Computed values

Calculations on Pt at the Si position (PtSi) in 4H-silicon carbide (4H polytype, charge -1, spin 3/2, on the hexagonal site of Si, about C3v symmetry, nucleus: C with 3 Si at 1.84 Å and 1 Pt at 2.09 Å, 2.09 Å from the atom with the most spin) with DD-PBE0 on HSE06 geometries yield an isotropic ¹³C hyperfine coupling constant of 11.8 MHz, a b(¹³C) (where A∥ = a + 2b) of 6.04 MHz and a net spin within the atom's Voronoi cell of 0.253 electrons.
Calculations on substitutional Be (BeC) in diamond (carbon) (charge -1, spin 1/2, about C3v symmetry, nucleus: C with 3 C at 1.50 Å and 1 Be at 1.79 Å, with the most spin) with r²SCAN on HSE06 geometries (remark: in a test radical the isotropic part was over 25% off the all-electron value) yield an isotropic ¹³C hyperfine coupling constant of 122 MHz and a b(¹³C) (where A∥ = a + 2b) of 48.6 MHz.